La2OS2 (Ibam) by TM → V/N 22 A^3/atom
ZrWSn2Se8 (C2/m) by HSE06 → calculated band-gap energy 0.0 eV
CaSnF6 (Fm-3m) by HSE06 → V/N 19 A^3/atom
SrMnRuAs2 (F222) by PBEsol (remark: not the ground state) → longitudinal sound speed in the polycrystalline material 4.365 km/s, transverse wave speed c_T in a polycrystalline solid 2.317 km/s, elastic-constant Debye temperature T_D 289.8 K
Sc6SbAs2Se3 (C2/m) by PET-OMat-S (machine-learned potential) → Voigt–Reuss–Hill shear modulus 45.64 GPa, VRH-averaged elastic modulus E 114.7 GPa, Poisson's ratio (Voigt–Reuss–Hill average) 0.256, longitudinal sound speed in the polycrystalline material 5.262 km/s, transverse wave speed c_T in a polycrystalline solid 3.012 km/s, elastic-constant Debye temperature T_D 358.8 K
CsBaF3 (R3c) by HSE06 (remark: without LO-TO splitting) → highest optical phonon frequency at Γ 369 cm^-1
Cs2IF (P4/mmm) by LDA → V/N 43 A^3/atom
TaVPt6 (Cmmm) by PBEsol+SOC → mean density of states in a window of roughly ±0.4 eV centred on E_F 0.726 states/eV per atom, largest atomic spin magnetic moment 0.742 μB, max. abs. orbital moment on a single atom 0.052 μB
HfNi3Zn4 (I4/mmm), on the lattice of HfTi3Zn4 by PBEsol → magnetization M 0.0 μB per atom
Ge9Si (I-4) by HSE06 → directionally averaged hole effective mass (harmonic mean) 0.093 m₀
KNaZn2Sb2 (P-3m1) by r2SCAN (remark: doubtful: two programs disagree under PBEsol) → unit cell dimension c 9.713 Å
TaZnGe2 (P4/mmm) by HSE06 (remark: doubtful: it includes the strain energy of another functional's geometry) → E_form 0.1 eV atom⁻¹
InGa3Sb2As2 (R3m) by optB86b-vdW → mean density of states in a window of roughly ±0.2 eV centred on E_F 0.035 states/eV per atom
Sc2RuAg2 (I4/mmm) by PBEsol → V/N 17 A^3/atom
Sn2SSe3 (P-1) by rVV10 → lowest zone-centre optic mode frequency (negative when imaginary) 51.12 cm^-1
CuInCl4 (I-4) by HSE06 (remark: doubtful: it relaxed to a cell whose proportions differ from the given one's by over 8%) → calculated band-gap energy 3.1 eV